Calculated properties

compound & system & functional & remark & result \\
\hline
molybdenum (110) surface with half a monolayer of oxygen adsorbed in three-fold hollows in a (2×1) pattern & reaction Ti(NMe2)4 → Ti(NMe2)3* + NMe2* (dissociative adsorption), 1.12 nm² simulation cell & r2SCAN+rVV10 & this method missed its lab check on barriers; a lower path may exist & activation barrier relative to the adsorbed state 0.02 eV; transition-state energy relative to the separated reactants -2.22 eV; reverse reaction barrier 0.40 eV; ΔE‡_overall, largest rise from any state to a subsequent one 0.02 eV \\
Si(100)-(2×1):H with one H on each dimer atom & etch step (*Ge)(*Si)(*SiH)SiH + HCl(g) → (*Ge)(*SiH)SiHCl + *SiH (HCl breaking the Si-Si back bond; Ge in place of one of the site's Si neighbours), in-plane supercell area: 1.18 nm2 & r2SCAN+rVV10 & this method missed its lab check on barriers; a higher saddle may lie on the way; other bonds change too & activation barrier relative to the adsorbed state 1.50 eV; transition-state energy relative to the separated reactants 1.33 eV; E$_a$,rev 1.58 eV; max_(i<j) (E$_j$ − E$_i$) along the reaction path 1.50 eV \\
α-cristobalite SiO2(101) with 4.9 single silanols per nm² & reaction O-Hf(MeCp)2(OMe)* + O3 → O-Hf(MeCp)(OMe)(MeCpO3)* (oxidant's insertion; following O-H* + Hf(MeCp)2Me(OMe) → O-Hf(MeCp)2(OMe)* + CH4; the grafted Hf is bonded to one O of the surface), 1.63 nm² cell & r2SCAN+rVV10 & not checked against measurements; one determinant describes ozone poorly & activation barrier from an intermediate 0.10 eV; transition-state energy relative to the separated reactants -0.62 eV; reverse reaction barrier 0.43 eV; ΔE‡_overall, largest rise from any state to a subsequent one 0.10 eV \\
amorphous Si3N4 with 4.3 F and 4.3 NH per nm² & etch step (*N)SiF3 + HF(g) → *NH + SiF4(g) (HF breaking the last Si-N back bond; once the site has reacted with 2 HF), at the Si that starts bonded to F at 1.57, F at 1.58, F at 1.58 and N at 1.67 Å, whose 1.67 Å bond breaks, 1.16 nm² cell & r2SCAN+rVV10 & this method missed its lab check on barriers; its edge-sharing tetrahedra may be unusually reactive; one patch of a glass that a learned potential made; one site of one small amorphous model; the surface is metastable, as it has a lower form & activation barrier relative to the adsorbed reactants 0.92 eV; transition-state energy relative to the separated reactants 0.57 eV; reverse barrier height measured from the adsorbed product state 1.37 eV \\
otherwise H-terminated Si(001)-(2×1) & reaction SiCl4(g) → SiCl3* + Cl* (dissociative adsorption; SiCl3 goes to the Ge atom and Cl to the Si atom) at the two atoms of one dimer (bare Si and bare Ge), 2.36 nm² simulation cell & HSE06-D3(BJ)//r2SCAN+rVV10 & r2SCAN+rVV10 missed its lab check on barriers & activation barrier relative to the adsorbed state 0.35 eV; transition-state energy relative to the separated reactants -0.21 eV; reverse reaction barrier 2.40 eV; ΔE‡_overall, largest rise from any state to a subsequent one 0.35 eV \\